DFT results

Ti on Si's site with added H near the interface of nitrided SiO2 on the polar faces of 4H-SiC, 3.1 Å into the 4H-SiC from interface 1, the Si face, (0001), of 4H-SiC against nitrided SiO2 / HSE06 (remark: one site in one model; its depth differs with its charge; this method missed its lab check) / C-13 Fermi-contact coupling constant of the atom with the highest spin density, charge state 0: 88.0 MHz
a Si vacancy near the interface of Al2O3 on 4H-SiC(0001), 3.3 Å into the 4H-SiC from interface 1, the Si face, (0001), of 4H-SiC against Al2O3, at a site bonded to 4 C / HSE06 (remark: one site in one model; this method missed its lab check) / C-13 Fermi-contact coupling constant of the atom with the highest spin density, charge state -2: 67.8 MHz